Calculated properties

Calculations on Cl6NbRb2 (I4/mmm) with r2SCAN+rVV10 and HSE06 (remark: has imaginary modes) yield an optical dielectric constant of 3.03, an index of refraction of 1.74, a Δn of 0.022, a below-gap reflectance of 0.073, an electronic contribution to the polarizability of 23.8 Å³ per formula unit and a highest longitudinal-optic (LO) polar mode frequency of 381 cm-1. With r2SCAN, we obtain for ZrCuSiAs-type AsLaOZn an optical dielectric constant of 8.84, an ionic part of the relative permittivity of 15.3, an index of refraction of 2.97, a Δn of 0.406, a below-gap reflectance of 0.247 and an electronic contribution to the polarizability of 13.2 Å³ per formula unit. With r2SCAN, we obtain for AlLaO6W (P312) an optical dielectric constant of 4.14, an ionic part of the relative permittivity of 22.7, an index of refraction of 2.04, a Δn of 0.039, a below-gap reflectance of 0.116 and an electronic contribution to the polarizability of 14.1 Å³ per formula unit. Calculations on CaCu2S2 (P-3m1) with HSE06 yield an optical dielectric constant of 6.42, an index of refraction of 2.53, a Δn of 0.043, a below-gap reflectance of 0.188 and an electronic contribution to the polarizability of 13.1 Å³ per formula unit.